First-principles data

Within DFT (PBE), the sodium zirconium tungsten sulfide Na2ZrWS4 (P-6m2) is found to have a formation energy of -1.01 eV per atom.
the magnesium tin mercury oxide Mg2SnHgO4 (R3m) was studied in r2SCAN meta-GGA (remark: doubtful: it includes the strain energy of another functional's geometry), where its formation energy equals -1.85 eV per atom.
Within DFT (PBE), the copper gallium oxide CuGaO2 (Cmc2_1) (remark: doubtful: it includes the strain energy of another functional's geometry) is found to have a formation energy of -1.02 eV per atom.
the Mn-Zn compound Mn3Zn (I4/mmm) was studied in DFT (PBE) (remark: doubtful: it includes the strain energy of another functional's geometry), where its formation energy equals 0.07 eV per atom.
Within DFT (PBE), Pt2NiPdGe2Si2 (Pm) (remark: doubtful: it includes the strain energy of another functional's geometry) is found to have a formation energy of -0.48 eV per atom.
K4Cl3Br (R-3m) was studied in PET-MAD-S 1.6 (machine-learned potential), where its formation energy equals -2.22 eV per atom.
Within PBE+D3(BJ), PbSiO4 (I4_1md) is found to have a formation energy of -1.51 eV per atom.
GeSi3O8 (C2) was studied in LAK (remark: doubtful: it includes the strain energy of another functional's geometry), where its formation energy equals -2.75 eV per atom.
the lead tin titanium oxide Pb2SnTiO6 (Amm2) was studied in DFT (PBE), where its formation energy equals -1.83 eV per atom.
Within DFT (PBE), the lead zirconium tin oxide Pb2ZrSnO6 (P4/mmm) is found to have a formation energy of -1.79 eV per atom.
Within DFT-LDA, SiGe7 (P3m1) is found to have a formation energy of 0.01 eV per atom.
Within DFT (PBEsol), KLiH2S2 (P-4m2) is found to have a formation energy of -0.65 eV per atom.
Within DFT (PBEsol), Hg2SeTe (P4/mmm) is found to have a formation energy of -0.06 eV per atom.
half-Heusler LiInGe (F-43m) was studied in DFT (PBE), where its formation energy equals -0.25 eV per atom.
the Ag-Cu-Sn compound AgCu5Sn2 (Pm) was studied in revPBE (remark: doubtful: it includes the strain energy of another functional's geometry), where its formation energy equals 0.11 eV per atom.
Within r2SCAN meta-GGA, NbWSe2Te2 (P3m1) (remark: doubtful: it includes the strain energy of another functional's geometry) is found to have a formation energy of -0.49 eV per atom.
PbZnF4 (Cmc21) was studied in DFT (PBEsol), where its formation energy equals -2.31 eV per atom.
W2Ti2SeTe7 (P3m1) was studied in MACE-MPA-0 (machine-learned potential) (remark: doubtful: it includes the strain energy of another functional's geometry), where its formation energy equals -0.40 eV per atom.
Within DFT (PBE), PbZnSeTe (R3m) (remark: doubtful: it includes the strain energy of another functional's geometry) is found to have a formation energy of -0.32 eV per atom.
Ru2GeSi (P2_1/m) was studied in PET-OMat-S (machine-learned potential), where its formation energy equals -0.38 eV per atom.
NaCl-type GaTe was studied in DFT-LDA (remark: doubtful: it includes the strain energy of another functional's geometry), where its formation energy equals -0.22 eV per atom. When GaTe (C2/m) is measured, the formation enthalpy is -78.8 kJ/mol (298 K, calorimetry).
Within DFT (PBE), Sn5Ge2Si5 (P3m1) is found to have a formation energy of 0.18 eV per atom.
Mn2FeCoNi12 (I4/mmm) was studied in DFT (PBEsol), where its formation energy equals -0.06 eV per atom.
the barium zirconium titanium oxide Ba3Zr2TiO9 (P-3m1) was studied in SevenNet-l3i5 (machine-learned potential), where its formation energy equals -3.18 eV per atom.
Within WC, LiFeMnO4 (Imma) (remark: doubtful: it includes the strain energy of another functional's geometry) is found to have a formation energy of -1.64 eV per atom.
Be2AsI (P3m1) was studied in PBE+D3(BJ), where its formation energy equals -0.14 eV per atom.
Within PET-OMAD-S (machine-learned potential), the zinc lead selenide ZnPb4Se5 (I-4m2) is found to have a formation energy of -0.32 eV per atom.
Within DFT (PBE), wurtzite CdSe (P63mc) is found to have a formation energy of -0.62 eV per atom. In experiments on it, the formation enthalpy is -34.6 kcal/mol (wurtzite, 298 K).
In2AsBi (P-4m2) was studied in vdW-DF, where its formation energy equals 0.08 eV per atom.
the Ni-Sn-Bi compound Ni3Sn2Bi2 (Cm) was studied in SevenNet-0 (machine-learned potential), where its formation energy equals -0.13 eV per atom.
the Co-Pt-Pd-Ni compound CoPtPdNi (Pmmm) was studied in DFT (PBEsol), where its formation energy equals -0.01 eV per atom.
the tantalum oxide Ta2O5 (Cmmm) was studied in DFT (PBEsol), where its formation energy equals -2.88 eV per atom. Measurements on Ta2O5 (phase not stated) find a formation enthalpy of -2090 kJ/mol (298 K).